DFT results

r2SCAN meta-GGA gives triclinic potassium calcium molybdenum sulfide (K4Ca4Mo2S9) (P-1, triclinic) a net moment of 0.00 μB per atom.
r2SCAN+rVV10 predicts that KBe4AsSe3 (Amm2) has a net moment of 0.00 μB per atom.
r2SCAN meta-GGA gives hexagonal RbSrBi intermetallic (P63/mmc, hexagonal) a net moment of 0.00 μB per atom.
r2SCAN meta-GGA predicts that trigonal Ti7Fe9Al2 intermetallic (P-31m, trigonal) has a net moment of 0.00 μB per atom.